We ran r2SCAN on the (10-10) surface of ScRh6P4 in P-6 (ending in Rh over P and, on the other side, ending in Rh over Rh and P) and found that its mean surface energy is 1.57 J/m² and its mean tensile surface stress averaged over directions is 1.3 N/m.

We ran r2SCAN+rVV10 on a neutral Ba vacancy in Ba2Pt in R-3m (Ba-rich) and found that its unrelaxed formation energy is 2.66 eV and its change of net moment is 0.0 μB.